Computed values

ωB97M-V/SMD//B3LYP-D4 with no outer waters gives [Ru(C₆H₄O₂)(OH)(H₂O)₃](aq) (octahedral, doublet, ligand bound by 2 phenolic O; ligand, in any protonation state: catecholate) a HOMO energy of -7.308 eV, a LUMO energy (may be a diffuse state) of 0.047 eV, a continuum solvation energy of -194.3 kJ/mol and a dipole moment of 14.32 D.
ωB97M-V//ωB97X-D3(BJ) gives the gas-phase dissociative electron attachment e⁻ + Ta(NEtMe)2 → Ta(NEtMe)⁻ + NEtMe (remark: not checked against measurements) a thermochemical threshold energy at 0 K of 3.75 eV.
ωB97M-V//r2SCAN+rVV10 gives NH₃ on hydroxylated wz-ZnO(0001) with 5.6 nm⁻² bridging OH (adsorbed without dissociation, 0.92/nm²) (remark: not checked against measurements; the slab has an unscreened polarization field; a bond of the surface opens) an adsorption energy (negative if bound) of -1.00 eV.
TASK gives an O dangling bond (backed by two Hf) near the interface of amorphous HfO2 on monolayer WSe2 (1.2 Å into the amorphous HfO2 from interface 2) (remark: one site in one model; one charge is only metastable; the same calculation in HSE06 missed its lab check) a transition level above valence band of monolayer WSe2 (+1/0) of -0.47 eV, a transition level above valence band of monolayer WSe2 (+1/-1) of -0.76 eV and a transition level above valence band of monolayer WSe2 (0/-1) of -1.05 eV.
r2SCAN + T-matrix and Boltzmann transport predicts that a chlorine interstitial defect (Clᵢ) in 3C-SiC (space group No. 216) (defects of charge +1, ignoring scattering from mobile carriers) (remark: this method missed its lab check on dopants that give free carriers; the defect's scattering is probably a little low; may not be converged in the phonon mesh) has a lattice thermal conductivity at 300 K (1e17 defects/cm³) of 503 W/(m K), a lattice thermal conductivity at 300 K (1e18 defects/cm³) of 489 W/(m K), a lattice thermal conductivity at 300 K (1e19 defects/cm³) of 407 W/(m K), a lattice thermal conductivity at 300 K (1e20 defects/cm³) of 241 W/(m K) and a lattice thermal conductivity at 300 K (1e21 defects/cm³) of 111 W/(m K).
ωB97X-D3(BJ) predicts that an intermediate of the gas-phase ligand exchange Ti(CH3CH(CH3)O)4 + AlH3 → TiH(CH3CH(CH3)O)3 + AlH2(CH3CH(CH3)O) (2S+1 = 1, both reactant-side and product-side bonds present) has a Al-O distance (bond that the reaction forms) of 1.84 Å and a Al-O Mayer bond order (bond that the reaction forms) of 0.62.
r²SCAN gives a Zn atom (bonded to 3 O and 1 H; to 4 O without the defect; 1.65 Å from the defect) at an O vacancy holding two H (charge 0; as two H on metals; the missing O was bonded to 1 In and 3 Zn; nearest metals Zn at 2.1 Å, Zn at 2.1 Å, Zn at 2.3 Å, In at 2.3 Å and Zn at 3.2 Å) in amorphous In-Zn mixed oxide with a molar In-to-Zn ratio of 1:3 (remark: such values missed their lab check; a learned potential made the glass) a quadrupole coupling C_Q of ⁶⁷Zn of 11.2 MHz and a field-gradient asymmetry η of 0.38.
r2SCAN-D4//ωB97X-D3(BJ) gives gaseous GeOI2 (name: diiodooxogermanium) (remark: this method's mean absolute error is over its lab check's limit) a vertical ionization energy of 9.64 eV.
PBEsol ΔSCF on r2SCAN+rVV10 geometries predicts that a C atom (in C2H6AlO3; bonded to 3 H and Al) of the adsorbed product of the step O-AlMe2* + O3 → O-AlMe(OOOMe)* (earlier: AlMe3 monomer binds at O-H and loses Me as CH4) on hydroxyl-covered (0001) face of alpha-Al₂O₃ bearing 15.3 bridged OH groups per square nanometre (areal coverage of 0.73 per square nanometer) (remark: not checked against measurements; the product may have lower forms) has a core-level C 1s binding-energy shift (relative to C bonded to 3 H and Al in gaseous AlMe3) of -2.27 eV.
r2SCAN + a Boltzmann size-effect model gives LuNi2Si2 (space group I4/mmm) ((001) top surface, current in that plane and perpendicular to [100], single crystal with fully diffuse surfaces) (remark: not checked against measurements; its bulk resistivity comes from a calculation that missed its lab check) a square-wire resistivity at 295 K (5 nm wide) of 47.2 μΩ cm, a square-wire resistivity at 295 K (10 nm wide) of 33.6 μΩ cm and a square-wire resistivity at 295 K (20 nm wide) of 26.8 μΩ cm.
HSE06 on r2SCAN geometries gives a Zn atom (bonded to 4 O at 1.91 to 2.16 Å) in amorphous In-Zn mixed oxide with a molar In-to-Zn ratio of 1:2 (quenched sample no. 1, free of defects) (remark: such values missed their lab check; a learned potential made the glass) a quadrupole coupling C_Q of ⁶⁷Zn of -17.5 MHz.
B2GP-PLYP-D3(BJ)//ωB97X-D3(BJ) gives the gas-phase dissociative ionization e⁻ + ScHCl2 → ScCl2 + H⁺ + 2 e⁻ (remark: not checked against measurements) a thermochemical threshold energy at 0 K of 16.62 eV.
r2SCAN ΔSCF on r2SCAN+rVV10 geometries predicts that a surface Zr atom (bonded to 6 O, and to Cl of the adsorbate; 1.7 Å below the adsorbate-free surface's top heavy atom) beside reacted Cl2 (split into Cl (on Zr) and ClHO (with OH from the slab, on Zr)) on hydroxylated (-111) face of monoclinic-phase ZrO₂ bearing 4.5 bridging OH groups per square nanometer (areal coverage of 0.75 per square nanometer) (remark: its lab check passed, but had no case like this; its calibration, in a metal, may not carry over; other products may be lower; less sure for a transition metal in a compound) has a core-level Zr 3d5/2 binding energy (from the vacuum level of the adsorbate-free surface, calibrated to one measured line) of 186.16 eV.
r²SCAN gives a Ge dangling bond (backed by three Ge) with added H near the interface of nitrided GeO2 on Ge(001) (at a depth of 0.9 Å in the Ge from interface 2) (remark: one site in one model; shallow levels aren't counted; a lower structure may be missing) a stable charge across the gap of Ge of 0.00 e.
PBE0-D3(BJ) predicts that the gas-phase reaction AuMe(N2) → AuMe + N2 has a Au-N distance to the leaving ligand in the reactant of 2.036 Å, a total Wiberg-Mayer bond order to the leaving ligand of 0.34, a relaxed force constant of the bond that breaks of 123 N/m, a Bader charge on the leaving ligand in the reactant of -0.02 e and an electronic dissociation energy to unrelaxed fragments of 66 kJ/mol.
harmonic transition-state theory on rev-vdW-DF2 predicts that *CH₃CCH₂ → *CH₂CCH₂ + *H on the Ni/Si-terminated NiSi(111) facet (remark: this method missed its lab check on barriers) has a log10 of the forward rate constant in s⁻¹ (200 °C) of -2.4, a log10 of the forward rate constant in s⁻¹ (300 °C) of 0.3, a log10 of the forward rate constant in s⁻¹ (400 °C) of 2.2 and a log10 of the backward rate constant in s⁻¹ (300 °C, per site at unit coverages) of 2.0.